DFT results

- single gas-phase pair of neutral Rb and Lu atoms, lowest state found, referenced to the free atoms: scalar-relativistic ωB97M-V (remark: not checked against measurements) V(r = 0.35 Å) 8959.4 eV, V(r = 0.4 Å) 6113.7 eV, V(r = 0.45 Å) 4311.0 eV, V(r = 0.5 Å) 3100.2 eV, V(r = 0.6 Å) 1625.0 eV, V(r = 0.7 Å) 911.0 eV
- single gas-phase pair of neutral Y and Ag atoms, lowest state found, referenced to the free atoms: scalar-relativistic PBE0 (remark: not checked against measurements) V(r = 0.3 Å) 10842.7 eV, V(r = 0.35 Å) 7410.4 eV, V(r = 0.4 Å) 5207.2 eV, V(r = 0.45 Å) 3666.5 eV, V(r = 0.5 Å) 2663.1 eV, V(r = 0.6 Å) 1518.4 eV
- single gas-phase pair of neutral Zn and Pt atoms, lowest state found, referenced to the free atoms: scalar-relativistic LDA (remark: not checked against measurements; lacks spin-orbit coupling, which matters here) V(r = 1.6 Å) 7.471 eV, V(r = 1.8 Å) 0.576 eV, V(r = 2 Å) -1.868 eV, V(r = 2.2 Å) -2.421 eV
- single gas-phase pair of neutral V and Co atoms, lowest state found, referenced to the free atoms: scalar-relativistic LDA (remark: not checked against measurements) V(r = 1.8 Å) -4.533 eV